Calculated properties

CCSD(T) with measured sublimation enthalpies run on WOCl4(g) + 4/3 NH3(g) = W(s) + 2/3 N2(g) + 1/2 O2(g) + 4 HCl(g) finished: reaction enthalpy at 298 K = 3.75 eV
PBEsol on HSE06 geometries run on 4H-carborundum, Al(Si)–Be(Si) complex, 4H polytype, charge -1, spin 1, on the hexagonal site of Si and the hexagonal site of Si, about C1 symmetry, nucleus: Al with 4 C at 1.96 to 2.01 Å, part of the defect, 3.63 Å from the atom with the most spin (remark: the ground state is unsure; rough, as it's sensitive to the k-mesh; the isotropic part lacks core polarization) finished: isotropic ²⁷Al hyperfine coupling a = -4.04 MHz, axial ²⁷Al hyperfine coupling b (A∥ = a + 2b) = 3.83 MHz
G0W0@ωB97X-D3(BJ)//ωB97X-D3(BJ) run on gaseous AlF3(NHMe2), name: (dimethylamine)trifluoroaluminium finished: binding energy of occupied level 1 (counted from the highest, with levels of like energy grouped) = 12.8 eV
GGA-PBEsol run on a single Hf adatom at a B step (with a triangular microfacet) of Ir(111) (remark: the same calculation in r2SCAN+rVV10 missed its lab check on barriers) finished: hopping barrier on the upper terrace = 0.416 eV, hopping barrier along the step's foot = 0.648 eV, barrier for descending the step by a hop, from its upper edge = 0.899 eV, Ehrlich-Schwoebel barrier by a hop (descent saddle less terrace saddle) = 0.565 eV, barrier for descending the step by exchange, from its upper edge = 0.751 eV, Ehrlich-Schwoebel barrier by exchange (descent saddle less terrace saddle) = 0.417 eV
HSE06 run on beta-gallia (space group C2/m), Hf(Ga)–V(O) complex, on the Ga site with 6 O neighbours at a mean 2.00 Å and the O site with 3 Ga neighbours at a mean 1.87 Å, net spin 1 μB at charge +2 and 0 μB at charge +1, in a metastable form at charge +2 (remark: one charge is never the lowest (negative U); the pair isn't bound at some charges; the host also self-traps holes; such barriers missed their lab check, and real ones can be far lower) finished: classical capture barrier from the configuration-coordinate curves (hole capture at charge +1) = 0.01 eV, Marcus capture barrier (hole capture at charge +1) = 0.00 eV
rev-vdW-DF2 on r²SCAN+rVV10 geometries run on amorphous SiO_x (x = 1.5) in a supercell of composition Si44O66, reaction Si-O + H2 → Si-H + H-O of one molecule with one Si-O bond, at one 1.63 Å bond picked as typical, with the attacked Si bonded to 3 O and 1 Si, and the leaving O to 2 Si at an angle of 146° to the bond (remark: not checked against measurements; the glass is a bond-switching model) finished: energy of the molecule beside the bond before it reacts (relative to the free gas and the empty glass) = -0.09 eV
HSE06//r²SCAN+rVV10 run on partially Br-substituted Ge(110):H (one H per top Ge atom, 6.6 H nm⁻² exchanged for Br), 1.36 nm² cell (remark: r2SCAN+rVV10 missed its lab check on level shifts) finished: shift of the vacuum level from the unmodified surface (against the potential deep in the slab) = 1.36 eV
LC-ωPBE-D3(BJ)/SMD//B3LYP-D4 with no outer waters and a literature proton hydration energy run on the aqueous equilibrium [Ca(C6H5O7)(H2O)5]⁻ ⇌ [Ca(C6H5O7)(OH)(H2O)3]²⁻ + H2O + H⁺, ligand, in any protonation state: citrate (remark: the same calculation in ωB97M-V/SMD missed its lab check; the method's mean absolute error on like measurements is 4.1 log units) finished: pKa at 25 °C = 17.1